First-principles data

crystal	symmetry	functional	Voigt–Reuss–Hill shear modulus [GPa]	E_VRH [GPa]	elastic modulus C11 [GPa]	elastic modulus C12 [GPa]	elastic modulus C13 [GPa]
tetragonal Ge2ZrSnO6	P4/mmm, #123	DFT (PBE)	67.86	177.8	244.9	142.6	85.76